## monoclinic Ca6Pt3Ag (space group P21/m)
DFT (r2SCAN) results
formation energy: -0.68 eV/atom

## CaIr (space group P63/mmc)
DFT (r2SCAN) results
formation energy: -0.44 eV/atom

## cubic Ti6In2O (space group Fm-3m)
DFT (r2SCAN) results
formation energy: -0.81 eV/atom

## tetragonal TaRhPd (space group I4mm)
DFT (r2SCAN) results
formation energy: -0.49 eV/atom

## tetragonal MoPt (space group P4/mmm)
DFT (r2SCAN) results
formation energy: -0.28 eV/atom

## hexagonal Pd6Ga2As (space group P-62m)
DFT (r2SCAN) results
formation energy: -0.56 eV/atom

## monoclinic Na2HoYSe4 (space group P2/m)
r2SCAN+rVV10 results
formation energy: -1.99 eV/atom

## orthorhombic Sc8Co2In (space group Imm2)
DFT (r2SCAN) results
formation energy: -0.19 eV/atom

## monoclinic Co2RhSe6 (space group C2/m)
DFT (r2SCAN) results
formation energy: -0.38 eV/atom

## Ba3In2Al2 (space group C2/m)
DFT (r2SCAN) results
formation energy: -0.41 eV/atom

## orthorhombic CrSnF5 (space group Immm)
r2SCAN+U results
formation energy: -2.70 eV/atom

## TaNbNiRh (space group P4mm)
DFT (r2SCAN) results
formation energy: -0.33 eV/atom

## monoclinic Ta2MoS6 (space group C2/m)
r2SCAN+rVV10 results
formation energy: -1.07 eV/atom

## monoclinic TaVSe3 (space group C2/m)
r2SCAN+rVV10 results
formation energy: -0.82 eV/atom

## rhombohedral Ba2PdIr3O12 (space group R-3m)
DFT (r2SCAN) results
formation energy: -1.31 eV/atom

## Li4Co2OF7 (space group Pc)
r2SCAN+U results
formation energy: -2.62 eV/atom